[HSE06] diamond cubic Si, Au_{Si}–Hᵢ, charge -1, spin 1/2, about C1 symmetry, nucleus: Si with 3 Si at 2.31 to 2.36 Å, 1 Au at 2.43 Å and 1 H at 2.55 Å, 3.91 Å from the atom with the most spin (remark: the isotropic part lacks core polarization): ²⁹Si A-tensor principal component of least magnitude = -54.8 MHz, middle principal silicon-29 HFC value by magnitude = -56.1 MHz, ²⁹Si HF tensor principal value Aii (largest in magnitude) = -116 MHz
[r²SCAN on r²SCAN+rVV10 geometries] Ir(111) slab with a p(2×2) array of O adatoms in threefold fcc positions (¼ monolayer), surface Ir atom (bonded to 9 Ir, and to N of the adsorbate; 1.2 Å below the adsorbate-free surface's top heavy atom) beside intact adsorbed NH2, surface coverage 0.98 nm⁻²: Bader atomic charge q(Ir) in the electronic ground state = 0.14 e, Bader charge on core-ionised Ir, counting the hole's positive charge = -0.02 e